{"compound": "tetragonal barium metaplumbate", "space_group": "I4/mcm, tetragonal", "system": "biaxial ε∥ = -1%, (100) plane", "method": "r²SCAN+rVV10", "energy relative to the unstrained cell [meV/atom]": 2.206, "mean in-plane stress, positive in tension [GPa]": -2.316}
{"compound": "Pd4AuSn", "space_group": "C2/m, monoclinic", "system": "uniaxially strained by +0.75% along [001]", "method": "SevenNet-0 (machine-learned potential)", "energy relative to the unstrained cell [meV/atom]": 0.128, "uniaxial stress, positive in tension [GPa]": 0.286}
{"compound": "InAl3P2As2", "space_group": "R3m, rhombohedral", "system": "biaxial ε∥ = -1%, (0001) plane", "method": "r²SCAN", "energy relative to the unstrained cell [meV/atom]": 2.486, "mean in-plane stress, positive in tension [GPa]": -1.759}
{"compound": "HfAl5", "space_group": "Cmmm", "system": "+2% uniaxial strain along [001], other dimensions held", "method": "PET-OMat-S (machine-learned potential)", "energy relative to the unstrained cell [meV/atom]": 3.355, "uniaxial stress, positive in tension [GPa]": 3.092}
{"compound": "GaAl4N5", "space_group": "Immm", "system": "+3% uniaxial strain along [010], other dimensions held", "method": "PET-OMat-S (machine-learned potential)", "energy relative to the unstrained cell [meV/atom]": 8.865, "uniaxial stress, positive in tension [GPa]": 10.12}
{"compound": "In3GaAlN5", "space_group": "R3m, rhombohedral", "system": "biaxial ε∥ = +1.5%, (10-10) plane", "method": "GGA-PBEsol", "energy relative to the unstrained cell [meV/atom]": 5.271, "mean in-plane stress, positive in tension [GPa]": 4.084}
{"compound": "K2HgSnSe4", "space_group": "I-42m, tetragonal", "system": "biaxial ε∥ = -3%, (001) plane", "method": "PET-MAD-S 1.6 (machine-learned potential)", "energy relative to the unstrained cell [meV/atom]": 8.119, "mean in-plane stress, positive in tension [GPa]": -1.626}
{"compound": "zinc-blende SiGe", "space_group": "F-43m", "system": "+1.2% biaxial strain in the (111) plane", "method": "r²SCAN", "energy relative to the unstrained cell [meV/atom]": 3.730, "mean in-plane stress, positive in tension [GPa]": 2.399}
{"compound": "CsRb2InBr4", "space_group": "P2/m, monoclinic", "system": "uniaxially strained by +2.4% along [010]", "method": "GGA-PBEsol", "energy relative to the unstrained cell [meV/atom]": 0.815, "uniaxial stress, positive in tension [GPa]": 0.274}
{"compound": "cubic barium zirconate", "space_group": "Pm-3m, cubic", "system": "[001] axis strained by +2%, remaining dimensions unchanged", "method": "PET-MAD-S 1.6+D3(BJ) (machine-learned potential)", "energy relative to the unstrained cell [meV/atom]": 5.495, "uniaxial stress, positive in tension [GPa]": 5.744}
{"compound": "ilmenite-type magnesium metagermanate", "system": "[0001] axis strained by -3%, remaining dimensions unchanged", "method": "r²SCAN+D3(BJ)", "energy relative to the unstrained cell [meV/atom]": 8.966, "uniaxial stress, positive in tension [GPa]": -10.17}
{"compound": "gamma-indium monoselenide", "system": "uniaxially strained by +1.5% along [1-100]", "method": "PET-OMAD-S+D3(BJ) (machine-learned potential)", "energy relative to the unstrained cell [meV/atom]": 0.972, "uniaxial stress, positive in tension [GPa]": 0.770}
{"compound": "LiYS2", "space_group": "I41/amd", "system": "+1.6% biaxial strain in the (001) plane", "method": "DFT-LDA", "energy relative to the unstrained cell [meV/atom]": 5.477, "mean in-plane stress, positive in tension [GPa]": 2.828}
{"compound": "GeSn6C", "space_group": "P3m1, trigonal", "system": "biaxial ε∥ = +1.2%, (0001) plane", "method": "PET-MAD-S 1.6 (machine-learned potential)", "energy relative to the unstrained cell [meV/atom]": 1.962, "mean in-plane stress, positive in tension [GPa]": 0.907}
{"compound": "Si4GeSn3", "space_group": "Cm", "system": "-3% uniaxial strain along [100]", "method": "r²SCAN", "energy relative to the unstrained cell [meV/atom]": 8.666, "uniaxial stress, positive in tension [GPa]": -3.665}
{"compound": "BaGaAlSe4", "space_group": "P4/nbm, tetragonal", "system": "biaxial ε∥ = +0.75%, (001) plane", "method": "rev-vdW-DF2", "energy relative to the unstrained cell [meV/atom]": 0.542, "mean in-plane stress, positive in tension [GPa]": 0.437}